First-principles data

r²SCAN gives tetragonal diplatinum silicide a work of adhesion to GaN(10−10) (r2SCAN) of 1.55 J m-2, an interface energy with GaN(10−10) (r2SCAN) of 2.03 J m-2 and a wetting ratio on GaN(10−10) (r2SCAN) of 0.45.